At the PBEsol+DMFT level, the (10-10) surface of LiTl2TiCl6 (space group P-3m1) (5.9 Å film) shows a largest long-lived d-shell local moment in the paramagnetic state of 0.994 μ_B and a maximum equal-time d-shell moment of 1.393 μ_B. According to PBEsol+DMFT, Rb2NbBr2I4 (space group C2/m) has a largest long-lived d-shell local moment in the paramagnetic state of 0.986 μ_B and a maximum equal-time d-shell moment of 1.725 μ_B. At the PBEsol+DMFT level, the neutral platinum vacancy (VPt) in FePt4Ni4 (space group I4/mmm) (27-atom simulation cell) shows a largest long-lived d-shell local moment in the paramagnetic state of 2.893 μ_B and a maximum equal-time d-shell moment of 3.038 μ_B. At the PBEsol+DMFT level, LaMnFeSi2 (space group I-4m2) shows a largest long-lived d-shell local moment in the paramagnetic state of 2.718 μ_B and a maximum equal-time d-shell moment of 3.096 μ_B. According to PBEsol+DMFT, Ti2FeIr (space group P4/mmm) has a largest long-lived d-shell local moment in the paramagnetic state of 0.622 μ_B and a maximum equal-time d-shell moment of 1.775 μ_B. At the PBEsol+DMFT level, Sc3Ir2Co (space group P-3m1) shows a largest long-lived d-shell local moment in the paramagnetic state of 0.452 μ_B and a maximum equal-time d-shell moment of 1.473 μ_B. At the PBEsol+DMFT level, Y2RhGa3 (space group P63/mmc) shows a largest long-lived d-shell local moment in the paramagnetic state of 0.069 μ_B, a maximum equal-time d-shell moment of 1.220 μ_B and a m*/m_band of 1.032. According to PBEsol+DMFT, ZrTi2Ir2RhIn3 (space group Amm2) has a largest long-lived d-shell local moment in the paramagnetic state of 0.074 μ_B, a maximum equal-time d-shell moment of 1.586 μ_B and a m*/m_band of 1.080. At the PBEsol+DMFT level, MnRhSb (space group F-43m) shows a largest long-lived d-shell local moment in the paramagnetic state of 3.800 μ_B and a maximum equal-time d-shell moment of 3.923 μ_B. According to PBEsol+DMFT, V6IrAu (space group Pm-3) has a largest long-lived d-shell local moment in the paramagnetic state of 0.261 μ_B, a maximum equal-time d-shell moment of 1.904 μ_B and a m*/m_band of 1.308. At the PBEsol+DMFT level, Ca3MgCuSe5 (space group Imm2) shows a largest long-lived d-shell local moment in the paramagnetic state of 0.043 μ_B, a maximum equal-time d-shell moment of 0.406 μ_B and a m*/m_band of 1.012. At the PBEsol+DMFT level, RhRu3Ni2 (space group Pm) shows a largest long-lived d-shell local moment in the paramagnetic state of 0.188 μ_B, a maximum equal-time d-shell moment of 1.593 μ_B and a m*/m_band of 1.365. According to PBEsol+DMFT, pseudobrookite-type Sc2TiO5 (001) (t_film = 5.0 Å) has a largest long-lived d-shell local moment in the paramagnetic state of 0.026 μ_B and a maximum equal-time d-shell moment of 1.183 μ_B. According to PBEsol+DMFT, Fe4Pt4Ni (100) (space group I4/mmm) (t_film = 8.1 Å) has a largest long-lived d-shell local moment in the paramagnetic state of 2.740 μ_B and a maximum equal-time d-shell moment of 2.923 μ_B. According to PBEsol+DMFT, the neutral bismuth vacancy (VBi) (6-fold site) in graţianite (MnBi2S4) (28-atom simulation cell) (remark: not the ground state) has a largest long-lived d-shell local moment in the paramagnetic state of 4.753 μ_B and a maximum equal-time d-shell moment of 4.779 μ_B. According to PBEsol+DMFT, Mo2N (space group Pmmn) has a largest long-lived d-shell local moment in the paramagnetic state of 0.075 μ_B and a maximum equal-time d-shell moment of 1.738 μ_B.